| Formula | Symmetry | System | Functional | Four-phonon contribution to the total scattering rate of heat-carrying phonons at 300 K with one element's mass modified (BTE, r2SCAN) [%] | Phonon MFP at 50% κ$_{L}$ accumulation at 300 K from the r2SCAN BTE with the atomic mass of one element modified [nm] | r2SCAN phonon thermal conductivity in the a direction at 300 K from Boltzmann transport theory with one element's mass artificially altered [W/(m·K)] | r2SCAN lattice thermal conductivity κ$_{lat}$ in the b direction at 300 K from the Boltzmann transport equation with one element's mass altered [W/(m·K)] | Phonon thermal conductivity in the c direction at 300 K from the BTE with r2SCAN force constants and one element assigned a different mass [W/(m·K)] |
|---|---|---|---|---|---|---|---|---|
| MgCd7O8 | P3m1 | temperature: 300, mass of: Mg, mass: 112.4 | Boltzmann equation in r2SCAN, with Mg's mass set to 112.4 | 16.7 | 22.1 | 7.03 | 7.03 | 9.59 |